First-principles data

According to r2SCAN+rVV10, Er11Ga2Si10 (Immm, No. 71) has a spin polarisation of the current, negative for the minority spin of 0.00 %, a root-mean-square Fermi velocity of 4.30 10⁵ m/s, a lowest plasma frequency of any direction of 1.78 eV, a resistivity times mean free path of 20.3 10⁻¹⁶ Ω m², a resistivity times mean free path, along the best axis of 8.7 10⁻¹⁶ Ω m² and a resistivity times mean free path, along the worst axis of 69.5 10⁻¹⁶ Ω m².

According to r²SCAN, F3O3TaW (R3m, No. 160) has a spin polarisation of the current, negative for the minority spin of 0.00 %, a lowest plasma frequency of any direction of 0.18 eV, a highest plasma frequency of any direction of 3.20 eV, a resistivity times mean free path of 31.9 10⁻¹⁶ Ω m², a resistivity times mean free path, along the best axis of 21.3 10⁻¹⁶ Ω m² and a root-mean-square Fermi velocity of 4.37 10⁵ m/s.

According to r²SCAN, Ti2Zr (P6/mmm, No. 191) has a spin polarisation of the current, negative for the minority spin of 0.00 %, a lowest plasma frequency of any direction of 2.61 eV, a highest plasma frequency of any direction of 2.68 eV, a resistivity times mean free path of 19.8 10⁻¹⁶ Ω m², a resistivity times mean free path, along the best axis of 19.2 10⁻¹⁶ Ω m² and a resistivity times mean free path, along the worst axis of 20.0 10⁻¹⁶ Ω m².

According to r²SCAN, hexagonal Laves phase Os2Pr has a spin polarisation of the current, negative for the minority spin of 0.00 %, a lowest plasma frequency of any direction of 3.76 eV, a highest plasma frequency of any direction of 3.84 eV, a resistivity times mean free path of 11.8 10⁻¹⁶ Ω m², a resistivity times mean free path, along the best axis of 11.4 10⁻¹⁶ Ω m² and a resistivity times mean free path, along the worst axis of 12.0 10⁻¹⁶ Ω m².

At the r²SCAN level, Pa3PdSn3Tc2 (P-62m, No. 189) shows a spin polarisation of the current, negative for the minority spin of 0.00 %, a lowest plasma frequency of any direction of 1.92 eV, a highest plasma frequency of any direction of 2.11 eV, a resistivity times mean free path of 26.9 10⁻¹⁶ Ω m², a resistivity times mean free path, along the best axis of 25.7 10⁻¹⁶ Ω m² and a resistivity times mean free path, along the worst axis of 29.7 10⁻¹⁶ Ω m².

At the r²SCAN level, C14 HfOs2 shows a spin polarisation of the current, negative for the minority spin of 0.00 %, a lowest plasma frequency of any direction of 2.54 eV, a highest plasma frequency of any direction of 3.63 eV, a resistivity times mean free path of 16.1 10⁻¹⁶ Ω m², a resistivity times mean free path, along the best axis of 11.2 10⁻¹⁶ Ω m² and a resistivity times mean free path, along the worst axis of 20.7 10⁻¹⁶ Ω m².

According to r2SCAN+rVV10, Bi3Sn (Im-3m, No. 229) has a spin polarisation of the current, negative for the minority spin of 0.00 %, a root-mean-square Fermi velocity of 12.99 10⁵ m/s, a lowest plasma frequency of any direction of 8.22 eV, a resistivity times mean free path of 10.1 10⁻¹⁶ Ω m², a resistivity times mean free path, along the best axis of 10.1 10⁻¹⁶ Ω m² and a resistivity times mean free path, along the worst axis of 10.1 10⁻¹⁶ Ω m².

At the r2SCAN+rVV10 level, In2LiS4 (Fd-3m, No. 227) shows a spin polarisation of the current, negative for the minority spin of -97 %, a root-mean-square Fermi velocity of 2.04 10⁵ m/s, a lowest plasma frequency of any direction of 1.60 eV, a resistivity times mean free path of 42.9 10⁻¹⁶ Ω m², a resistivity times mean free path, along the best axis of 42.9 10⁻¹⁶ Ω m² and a resistivity times mean free path, along the worst axis of 42.9 10⁻¹⁶ Ω m².

At the r²SCAN level, HfW2Re (Fm-3m) shows a spin polarisation of the current, negative for the minority spin of 0.00 %, a lowest plasma frequency of any direction of 6.37 eV, a highest plasma frequency of any direction of 6.37 eV, a resistivity times mean free path of 11.7 10⁻¹⁶ Ω m², a resistivity times mean free path, along the best axis of 11.7 10⁻¹⁶ Ω m² and a resistivity times mean free path, along the worst axis of 11.7 10⁻¹⁶ Ω m².

According to r²SCAN, Ca2P6Pt4Sr3Zn2 (P-3m1, No. 164) has a spin polarisation of the current, negative for the minority spin of 0.00 %, a lowest plasma frequency of any direction of 0.29 eV, a highest plasma frequency of any direction of 5.35 eV, a resistivity times mean free path of 20.6 10⁻¹⁶ Ω m², a resistivity times mean free path, along the best axis of 13.8 10⁻¹⁶ Ω m² and a root-mean-square Fermi velocity of 6.82 10⁵ m/s.

According to r²SCAN, Cu4Zr5 (I4/mmm, No. 139) has a spin polarisation of the current, negative for the minority spin of 0.00 %, a lowest plasma frequency of any direction of 1.21 eV, a highest plasma frequency of any direction of 3.76 eV, a resistivity times mean free path of 18.7 10⁻¹⁶ Ω m², a resistivity times mean free path, along the best axis of 13.3 10⁻¹⁶ Ω m² and a resistivity times mean free path, along the worst axis of 99.5 10⁻¹⁶ Ω m².

At the r²SCAN level, AlB2-type titanium diboride (P6/mmm, No. 191) shows a spin polarisation of the current, negative for the minority spin of 0.00 %, a lowest plasma frequency of any direction of 3.62 eV, a highest plasma frequency of any direction of 3.87 eV, a resistivity times mean free path of 22.7 10⁻¹⁶ Ω m², a resistivity times mean free path, along the best axis of 21.2 10⁻¹⁶ Ω m² and a resistivity times mean free path, along the worst axis of 26.4 10⁻¹⁶ Ω m².

At the r²SCAN level, KTa2RuTe3 (P21/m) shows a spin polarisation of the current, negative for the minority spin of 0.00 %, a lowest plasma frequency of any direction of 0.31 eV, a highest plasma frequency in r2SCAN of 2.60 eV, a resistivity times mean free path of 75.7 10⁻¹⁶ Ω m², a resistivity times mean free path, along the best axis of 27.1 10⁻¹⁶ Ω m² and a root-mean-square Fermi velocity of 3.27 10⁵ m/s.

According to r²SCAN, rock-salt bismuth monoselenide has a spin polarisation of the current, negative for the minority spin of 0.00 %, a lowest plasma frequency of any direction of 8.70 eV, a highest plasma frequency of any direction of 8.70 eV, a resistivity times mean free path of 7.1 10⁻¹⁶ Ω m², a resistivity times mean free path, along the best axis of 7.1 10⁻¹⁶ Ω m² and a resistivity times mean free path, along the worst axis of 7.1 10⁻¹⁶ Ω m².

According to r²SCAN, SbTe4Y2 (Cmcm, No. 63) has a spin polarisation of the current, negative for the minority spin of 0.00 %, a lowest plasma frequency of any direction of 0.63 eV, a highest plasma frequency of any direction of 6.10 eV, a resistivity times mean free path of 25.9 10⁻¹⁶ Ω m², a resistivity times mean free path, along the best axis of 17.2 10⁻¹⁶ Ω m² and a resistivity times mean free path, along the worst axis of 841.6 10⁻¹⁶ Ω m².

At the r2SCAN+rVV10 level, Sr2GaGeO6 (Fm-3m) shows a spin polarisation of the current, negative for the minority spin of -96 %, a root-mean-square Fermi velocity of 2.44 10⁵ m/s, a lowest plasma frequency of any direction of 2.16 eV, a resistivity times mean free path of 27.7 10⁻¹⁶ Ω m², a resistivity times mean free path, along the best axis of 27.7 10⁻¹⁶ Ω m² and a resistivity times mean free path, along the worst axis of 27.7 10⁻¹⁶ Ω m².

At the r2SCAN+rVV10 level, antimony(III,V) oxide (Fd-3m, No. 227) shows a spin polarisation of the current, negative for the minority spin of 0.00 %, a root-mean-square Fermi velocity of 0.89 10⁵ m/s, a lowest plasma frequency of any direction of 0.48 eV, a resistivity times mean free path of 203.5 10⁻¹⁶ Ω m², a resistivity times mean free path, along the best axis of 203.5 10⁻¹⁶ Ω m² and a resistivity times mean free path, along the worst axis of 203.5 10⁻¹⁶ Ω m².

According to r²SCAN, PtAg4 (I4/m) has a spin polarisation of the current, negative for the minority spin of 0.00 %, a lowest plasma frequency of any direction of 6.39 eV, a highest plasma frequency of any direction of 6.70 eV, a resistivity times mean free path of 12.0 10⁻¹⁶ Ω m², a resistivity times mean free path, along the best axis of 11.6 10⁻¹⁶ Ω m² and a resistivity times mean free path, along the worst axis of 13.0 10⁻¹⁶ Ω m².

According to r²SCAN, Sb4Te5 (P-3m1, No. 164) has a spin polarisation of the current, negative for the minority spin of 0.00 %, a lowest plasma frequency of any direction of 5.02 eV, a highest plasma frequency of any direction of 6.49 eV, a resistivity times mean free path of 13.3 10⁻¹⁶ Ω m², a resistivity times mean free path, along the best axis of 11.8 10⁻¹⁶ Ω m² and a resistivity times mean free path, along the worst axis of 17.8 10⁻¹⁶ Ω m².

According to r2SCAN+rVV10, Ba2BiMgO6 (Fm-3m, No. 225) has a spin polarisation of the current, negative for the minority spin of -100 %, a root-mean-square Fermi velocity of 1.45 10⁵ m/s, a lowest plasma frequency of any direction of 1.54 eV, a resistivity times mean free path of 34.2 10⁻¹⁶ Ω m², a resistivity times mean free path, along the best axis of 34.2 10⁻¹⁶ Ω m² and a resistivity times mean free path, along the worst axis of 34.2 10⁻¹⁶ Ω m².

At the r²SCAN level, AlW3 (Pm-3n, No. 223) shows a spin polarisation of the current, negative for the minority spin of 0.00 %, a lowest plasma frequency of any direction of 4.64 eV, a highest plasma frequency of any direction of 4.64 eV, a resistivity times mean free path of 13.3 10⁻¹⁶ Ω m², a resistivity times mean free path, along the best axis of 13.3 10⁻¹⁶ Ω m² and a resistivity times mean free path, along the worst axis of 13.3 10⁻¹⁶ Ω m².

According to r²SCAN, Pt3In2S2 (R-3m) has a spin polarisation of the current, negative for the minority spin of 0.00 %, a lowest plasma frequency of any direction of 1.50 eV, a highest plasma frequency of any direction of 1.85 eV, a resistivity times mean free path of 59.1 10⁻¹⁶ Ω m², a resistivity times mean free path, along the best axis of 52.5 10⁻¹⁶ Ω m² and a resistivity times mean free path, along the worst axis of 79.1 10⁻¹⁶ Ω m².

At the r2SCAN+rVV10 level, AuSr2Te (Cmcm, No. 63) shows a spin polarisation of the current, negative for the minority spin of 0.00 %, a root-mean-square Fermi velocity of 4.98 10⁵ m/s, a lowest plasma frequency of any direction of 0.84 eV, a resistivity times mean free path of 32.2 10⁻¹⁶ Ω m², a resistivity times mean free path, along the best axis of 20.6 10⁻¹⁶ Ω m² and a resistivity times mean free path, along the worst axis of 266.7 10⁻¹⁶ Ω m².

At the r²SCAN level, Mg3Hg (Pm-3m) shows a spin polarisation of the current, negative for the minority spin of 0.00 %, a lowest plasma frequency of any direction of 7.81 eV, a highest plasma frequency of any direction of 7.81 eV, a resistivity times mean free path of 10.0 10⁻¹⁶ Ω m², a resistivity times mean free path, along the best axis of 10.0 10⁻¹⁶ Ω m² and a resistivity times mean free path, along the worst axis of 10.0 10⁻¹⁶ Ω m².

At the r²SCAN level, epsilon-tantalum(III) nitride (P-62m, No. 189) shows a spin polarisation of the current, negative for the minority spin of 0.00 %, a lowest plasma frequency of any direction of 3.21 eV, a highest plasma frequency of any direction of 3.26 eV, a resistivity times mean free path of 36.2 10⁻¹⁶ Ω m², a resistivity times mean free path, along the best axis of 34.8 10⁻¹⁶ Ω m² and a resistivity times mean free path, along the worst axis of 39.5 10⁻¹⁶ Ω m².

At the r²SCAN level, Ti2NS2 (P-3m1) shows a spin polarisation of the current, negative for the minority spin of 0.00 %, a lowest plasma frequency of any direction of 1.13 eV, a highest plasma frequency of any direction of 4.77 eV, a resistivity times mean free path of 17.5 10⁻¹⁶ Ω m², a resistivity times mean free path, along the best axis of 12.0 10⁻¹⁶ Ω m² and a resistivity times mean free path, along the worst axis of 204.0 10⁻¹⁶ Ω m².

At the r²SCAN level, Al4Nb (Cmcm, No. 63) shows a spin polarisation of the current, negative for the minority spin of 0.00 %, a lowest plasma frequency of any direction of 3.11 eV, a highest plasma frequency of any direction of 3.93 eV, a resistivity times mean free path of 18.1 10⁻¹⁶ Ω m², a resistivity times mean free path, along the best axis of 14.9 10⁻¹⁶ Ω m² and a resistivity times mean free path, along the worst axis of 21.6 10⁻¹⁶ Ω m².

At the r²SCAN level, Sn3Te4 (R-3m) shows a spin polarisation of the current, negative for the minority spin of 0.00 %, a lowest plasma frequency of any direction of 3.28 eV, a highest plasma frequency of any direction of 4.01 eV, a resistivity times mean free path of 22.1 10⁻¹⁶ Ω m², a resistivity times mean free path, along the best axis of 17.1 10⁻¹⁶ Ω m² and a resistivity times mean free path, along the worst axis of 26.0 10⁻¹⁶ Ω m².

According to r²SCAN, KBaNb2O6 (Fm-3m) has a spin polarisation of the current, negative for the minority spin of 0.00 %, a lowest plasma frequency of any direction of 3.83 eV, a highest plasma frequency of any direction of 3.83 eV, a resistivity times mean free path of 21.1 10⁻¹⁶ Ω m², a resistivity times mean free path, along the best axis of 21.1 10⁻¹⁶ Ω m² and a resistivity times mean free path, along the worst axis of 21.1 10⁻¹⁶ Ω m².

At the r2SCAN+rVV10 level, hexagonal Sb2Te (P-3m1, No. 164) shows a spin polarisation of the current, negative for the minority spin of 0.00 %, a root-mean-square Fermi velocity of 5.60 10⁵ m/s, a lowest plasma frequency of any direction of 0.66 eV, a resistivity times mean free path of 245.3 10⁻¹⁶ Ω m², a resistivity times mean free path, along the best axis of 186.0 10⁻¹⁶ Ω m² and a resistivity times mean free path, along the worst axis of 677.1 10⁻¹⁶ Ω m².

According to r²SCAN, Ca4ZrTiNb2O12 (P-1) has a spin polarisation of the current, negative for the minority spin of 95 %, a lowest plasma frequency of any direction of 1.28 eV, a highest plasma frequency of any direction of 2.47 eV, a resistivity times mean free path of 41.7 10⁻¹⁶ Ω m², a resistivity times mean free path, along the best axis of 27.7 10⁻¹⁶ Ω m² and a resistivity times mean free path, along the worst axis of 83.9 10⁻¹⁶ Ω m².

At the r²SCAN level, Bi3Se4 (R-3m, No. 166) shows a spin polarisation of the current, negative for the minority spin of 0.00 %, a lowest plasma frequency of any direction of 2.18 eV, a highest plasma frequency of any direction of 3.67 eV, a resistivity times mean free path of 28.3 10⁻¹⁶ Ω m², a resistivity times mean free path, along the best axis of 23.8 10⁻¹⁶ Ω m² and a resistivity times mean free path, along the worst axis of 45.8 10⁻¹⁶ Ω m².